DFT results

formula, space group, theory, remark, energy of mixing from BaVNiSb2 and CaVNiSb2 in the I-4m2 structure [meV/atom]
BaCaV2Ni2Sb4, "C222, orthorhombic", mBEEF, doubtful: it includes the strain energy of another functional's geometry, 20.29